DFT results

According to DFT-PBEsol, GaAuTi in F-43m, no. 216 has a Hill-averaged shear modulus GH of 49.58 GPa, a VRH Young's modulus of 132.4 GPa, a C11 of 173.9 GPa, a C12 of 113.8 GPa and a C44 of 69.35 GPa.

At the DFT-PBEsol level, MgP in P-62m, no. 189 shows a V/N of 18.5 Å³/atom.

At the DFT-HSE06 level, Al4InSb5 in I-4m2, no. 119 shows a V/N of 30.4 Å³/atom.

According to revM11, NbLa2AsO8 in I-4m2, no. 119 has a theoretical electronic band gap of 11.64 eV.

At the DFT-PBEsol level, B5N3PAs in Imm2, no. 44 (remark: without LO-TO splitting) shows a maximum zone-center phonon frequency (no LO-TO splitting) of 1021 1/cm.

At the DD-RSH-CAM level, Nb2LuLaO8 in I-4, no. 82 shows a theoretical minimum direct band gap of 6.977 eV.

According to DFT-PBEsol, VSrF6 in R-3m, no. 166 has a C44 of 9.34 GPa, a largest local magnetic moment (spin contribution) of 0.823 μ_B, a Poisson's ratio νH in the Hill approximation of 0.398, a longitudinal sound velocity vl (polycrystalline) of 4.443 km s⁻¹, a transverse sound velocity vt of the polycrystalline aggregate of 1.826 km s⁻¹ and a θD^el of 264.5 K.

According to DFT-PBEsol, GaBaN in P4/nmm, no. 129 has a V/N of 21.0 Å³/atom.

According to mTASK, Hg2Cd3MgTe6 in P3m1, no. 156 has a harmonic mean of the directional hole effective masses of 0.213 m_e.

According to rMS-RPBEl, Al3GaInP5 in Imm2, no. 44 (remark: doubtful) has a conduction-band effective mass of 0.35 m_e.

At the DFT-PBEsol level, In2B3As3Sb2 in Imm2, no. 44 (at 16 GPa) shows a V/N of 17.6 Å³/atom.

According to MACE-MPA-0 (machine-learned potential), Hf2SrBa3S8 in C2, no. 5 has a V/N of 30.9 Å³/atom.

According to DFT-r2SCAN, beta-Ga2O3 in C2/m (-1.5% biaxial strain in the (010) plane) has a longest O bond length in the first coordination shell of 2.076 angstrom and an ε⊥ (normal to the (010) plane) of 0.964 %.

According to DFT-PBEsol, SrAuIn2Ge in I4mm has an average DOS within approximately ±0.2 eV of the Fermi level of 0.268 states/eV per atom, an intraband plasma frequency ωp (isotropic average) of 4.491 eV, an unscreened plasma energy in the basal plane of 5.106 eV, a ħω_p,c of 2.893 eV, a product of resistivity and electron mean free path, averaged over directions of 21.94 10⁻¹⁶ Ω m² and a (ρλ)_ab of 17.12 10⁻¹⁶ Ω m².

At the rVV10 level, TlTeH in P-1, no. 2 (remark: doubtful) shows a frequency of the lowest Γ-point optical mode (negative values denote imaginary frequencies) of -66.70 1/cm.

At the PET-OMat-S (machine-learned potential) level, GaAl2PAs2 in I-4m2 (+1.2% biaxial strain in the (001) plane) shows a V/N of 22.9 Å³/atom.